DFT results

When gaseous CHF=CH (name: 2-fluorovinyl radical) is calculated with PBE0-D3(BJ)//ωB97X-D3(BJ) (remark: this method's mean absolute error is over its lab check's limit), the adiabatic electron affinity (EA_a) is 1.39 eV. We ran PBE0-D3(BJ)/SMD//B3LYP-D4 on the aqueous reaction of H₃PO₄ with NbO(OH)₂-NHNbO(OH)₂ (a model cluster for the oxidised surface of niobium nitride) that breaks the Nb–N bond (3 further explicit waters, etchant at 1 mol/L, a path on which the metal first binds the new group) (remark: this method missed its lab check; includes the metal's uptake of water; the metal may hold too few waters; forms with a further bridge, which can be much lower, were left out) and found that its relative Gibbs energy of the pre-reactive complex (25 °C, separated reactants as zero) is -38.7 kJ mol⁻¹, its G(TS1) − G(separated reactants) for Nb–O formation at 25 °C is -20.7 kJ mol⁻¹, its free energy of intermediate 1 (bond not yet cleaved, new ligand other than water bound to the metal) at 25 °C with respect to the separated reactants is -32.8 kJ mol⁻¹, its ΔG of TS2 vs. separated reactants (H transfer, 25 °C) is -34.6 kJ mol⁻¹, its Gibbs free energy of the second intermediate (bond intact, new non-water ligand on the metal) relative to the separated reactants at 25 °C is -82.5 kJ mol⁻¹ and its ΔG(isolated reactants → TS3) at 25 °C with the Nb-O bond forming in TS3 is -52.4 kJ mol⁻¹. We ran r²SCAN+rVV10//rev-vdW-DF2 on the dissociation of adsorbed Si₂H₆ into adsorbed SiH₃SiH₂ and H on the Ni/Si-terminated NiSi(111) surface (remark: the same calculation in rev-vdW-DF2 missed its lab check; no saddle was found on the path; the top lies below the separated reactants or products) and found that its Ea along the proposed path (from the adsorbed reactant) is -0.08 eV and its apparent barrier along the proposed path, referenced to the gas-phase reactant is -0.67 eV. We ran optB88-vdW//rev-vdW-DF2 on the reaction Rh(cod)(Cp)* → Rh(cyclo[CH2CH2CHCHCH2CHCHCH])(Cp)* + H* on Rh(111) precovered with 10.2 H per nm² (1.57 nm² cell, cod: 1,5-cyclooctadiene) (remark: the same calculation in rev-vdW-DF2 missed its lab check on clean surfaces' barriers; any barrier to entering the layer is left out) and found that its transition-state energy relative to the gas-phase reactant is -0.63 eV. When the reaction O-H* + Ta(NtBu)(NEt2)3 → O-Ta(NtBu)(NEt2)2* + HNEt2 (first ligand exchange) on hydroxylated hexagonal La2O3(0001), with 10.0 OH per nm² (1.20 nm² cell) is calculated with r²SCAN+rVV10 (remark: not checked against measurements), the E_ads before reaction (negative = bound) is -1.60 eV, the reaction energy ΔE, separated reactants → separated products is -2.00 eV, the energy of reaction from isolated reactants to isolated products, at the best site identified is -2.27 eV and the reaction energy from separated reactants to adsorbed products, before desorption is -1.45 eV. We ran r²SCAN+rVV10 on F-containing a-HfO₂ after O → 2 F exchange at 3.3 O/nm² (rearranged structure) (1.20 nm² cell) (remark: a rebuilt layer, which a real surface needn't reach; one patch of a glass that a learned potential made; the slab may be too thin) and found that its nbb,broken per simulation cell is 5. We ran r²SCAN+rVV10 on the etch step (*Si)(*SiH)2SiH + CF2(g) → (*Si)(*SiH)SiH-CF2-*SiH (CF2 inserting into the Si-Si chain bond) on hydrogen-terminated silicon (110) with one Si-H bond per top-layer atom (1.25 nm² cell) and found that its length of the new Si-C bond in the product (shorter of two) is 1.91 Å and its length of the new Si-C bond in the product (longer of two) is 1.92 Å. We ran optB88-vdW//rev-vdW-DF2 on TaF₅ adsorbed on the Al-terminated Al₃Ta(110) surface (remark: the same calculation in rev-vdW-DF2 missed its lab check) and found that its energy of adsorption (negative = exothermic) is -2.34 eV and its formation energy relative to Ta(s), HF(g) and H₂(g) is -8.07 eV. We ran LDA on the perovskite compound PbTiO₃ ((001) film at -2% biaxial strain, space group P4mm, pseudocubic axes a ≤ b, single domain at 0 K and fixed strain) (remark: the same calculation in r2SCAN+rVV10 missed its lab check; the cell is polar, so this may be a frozen ferroelectric's response) and found that its isotropic average of the static dielectric tensor is 99.8, its static εr perpendicular to the film surface is 30.1, its static dielectric constant ε0 in the a direction is 135, its b-axis static k value is 135 and its total (ionic + electronic) dielectric constant in the c direction is 30.1. We ran PBEsol on the Σ33 (441)[1-10] symmetric tilt grain boundary in fcc Ag (remark: not checked against measurements; a lower structure may exist; may depend on the cell's size) and found that its work of separation, W_sep is 1.81 J m⁻². We ran r2SCAN on the vacancy–carbon complex (V_{N}–C_{Si}) in beta-Si₃N₄ (P6₃/m, #176) (in its lowest form at each charge) (remark: not checked against measurements) and found that its charge-state transition level (+/3+) referenced to the VBM is 0.15 eV, its pressure coefficient of the (+3/+1) transition level relative to the valence band maximum is -26 meV/GPa and its d[EC − ε(+3/+1)]/dP is 40 meV/GPa. We ran rev-vdW-DF2 on the splitting of surface-bound Ta(NH)Br₂ into surface-bound TaBr₂ and NH on the nitrogen-terminated (101̄1) face of the epsilon phase of TaN (remark: this method puts whole depositions too far uphill) and found that its ΔrE for separately adsorbed species is 0.52 eV.